DFT results

At the PBEsol level, Cd1 Mg1 Te7 Zn5 (Cm) shows a volume per atom of 29.5 Å³/atom.